When the reaction [C4H10O3Si]H* + MoCl5 → [C4H10O3Si]MoCl4* + HCl at a full inhibitor layer of butyltrihydroxysilane (bound by Si(nBu)(OH)3 → SiC4H11O3* + ½ H2; 5.6 per nm²), less one molecule per cell, on bare TiN(100) slab (1.78 nm² cell, gas at 10 Pa) is calculated with transition-state theory on optB88-vdW//r²SCAN+rVV10 (remark: not checked against measurements; with estimated vibrations), the decadic logarithm of the reverse reaction rate constant, k in s⁻¹, at 400 °C is 9.3 and the base-10 logarithm of the reactive sticking coefficient, 400 °C is -9.4.